DFT results

With GGA-PBEsol, we obtain for ZnNi2La2 (Immm) (structure optimized with r2SCAN, axes chosen so that c > b > a) an average Fermi velocity of 3.54 ×10⁵ m/s.
With GGA-PBEsol, we obtain for RuHfGe (P-62m) (r2SCAN-relaxed structure) an average Fermi velocity of 5.05 ×10⁵ m/s.
Calculations on SnAgY (P63mc) (r2SCAN-relaxed structure) with HSE06 yield an average Fermi velocity of 6.26 ×10⁵ m/s.
Calculations on antiperovskite AlLa3C (r2SCAN-relaxed structure) with r²SCAN yield an average Fermi velocity of 3.29 ×10⁵ m/s.
With r²SCAN, we obtain for BaHg (Pm-3m) (r2SCAN structure) an average Fermi velocity of 7.33 ×10⁵ m/s.
Calculations on Ru2SrP2 (I4/mmm) (r2SCAN-relaxed structure) with r²SCAN yield an average Fermi velocity of 6.01 ×10⁵ m/s.
Calculations on CaCuIn2 (Cmcm) (r2SCAN structure, axes a < c < b) with r²SCAN + SOC yield an average Fermi velocity of 8.14 ×10⁵ m/s.
With HSE06, we obtain for ScRh3C (Pm-3m) (r2SCAN structure) (remark: its Fermi surface is small, so slight doping could change this greatly) an average Fermi velocity of 3.59 ×10⁵ m/s.